crystal & symmetry & method & result \\
\hline
Ac2SF4 & R-3m & r²SCAN shifted to the HSE06 gap & long-wavelength refractive index 1.88; electronic part of the relative permittivity (ε_el) 3.55; optical constant n at 589 nm 1.92; long-wavelength birefringence 0.017; birefringence at a wavelength of 589 nm 0.022; constringence 36 \\
K2Au2PaTe4 & C2/m & r²SCAN+rVV10 shifted to the HSE06 gap & long-wavelength refractive index 2.79; electronic part of the relative permittivity (ε_el) 7.76; optical constant n at 589 nm 3.23; long-wavelength birefringence 0.480; birefringence at a wavelength of 589 nm 0.570; optical absorption edge at 1 μm⁻¹ (direct transitions only) 1.65 eV \\